Computed values

crystal; case; theory; remark; Ge 3d5/2 binding energy (referenced to the vacuum level of the adsorbate-free surface, calibrated to one measured line) [eV]; XPS chemical shift of Ge 3d5/2 from the substrate component [eV]
(2×1)-reconstructed Ge(100) surface with each dimer atom capped by one H; "surface Ge atom (bonded to 3 Ge, and to Cl of the adsorbate; 0.1 Å below the adsorbate-free surface's top heavy atom) beside the adsorbed product of the step Ge-H* + BCl3 → Ge-Cl* + BHCl2, adsorbate coverage of 0.78 per nm²"; HSE06 ΔSCF on r²SCAN+rVV10 geometries; "a 3p hole stands in for the 3d one; the product may have lower forms"; 34.32; 0.61